formula, system, functional, remark, favored defect charge state with the Fermi level at E_V of β-Ga2O3 [e], stable charge with the Fermi level at the CBM of β-Ga2O3 [e]
O vacancy near the amorphous SiO2/β-Ga2O3(010) interface, "0.9 Å from interface 1 on the β-Ga2O3 side, 3-fold Ga-coordinated site", DFT (r2SCAN), one site in one model; shallow levels aren't counted, 2, 0.00